{"compound": "NaInBi", "space_group": "P1", "method": "optB88-vdW", "calculated energy band gap [eV]": 0.00}
{"compound": "Ge₃SeSTe", "space_group": "C2/c, monoclinic", "method": "SevenNet-0 (machine-learned potential)", "lowest optical phonon frequency at Γ (imaginary shown as negative) [cm^-1]": -124.2}
{"compound": "NiGe2SeTe2", "space_group": "I4/mmm", "method": "r2SCAN+rVV10", "remark": "not the ground state; doubtful", "DOS near E_F (about ±0.2 eV) [states/eV per atom]": 0.528}
{"compound": "BiGa₂AlN₄", "space_group": "Aem2, orthorhombic", "method": "DFT (PBEsol)", "remark": "doubtful: it relaxed to a cell whose proportions differ from the given one's by over 8%", "cell volume per atom [Å³ per atom]": 13.0}
{"compound": "Cs₂Rb₂NiPdSe₄", "space_group": "Pmm2, orthorhombic", "method": "HSE06 hybrid DFT", "calculated energy band gap [eV]": 1.75}
{"compound": "SnPtS₂Te₂", "space_group": "Imm2, orthorhombic", "method": "r2SCAN meta-GGA", "lattice parameter along the a axis [Å]": 7.663, "b-axis lattice constant [Å]": 7.843, "lattice constant c [Å]": 10.65, "density ρ [g/cm^3]": 6.569, "mean nearest-neighbor separation [Å]": 2.560, "minimum distance from Sn to its nearest neighbors [Å]": 2.597}
{"compound": "Cu₃Al₂GaSe₆", "space_group": "C2, monoclinic", "method": "rVV10", "B_0 [GPa]": 29}
{"compound": "Fe₄RhPd₃", "space_group": "P4/mmm, tetragonal", "method": "DFT (PBEsol)", "formation energy from the elements [eV atom⁻¹]": -0.01}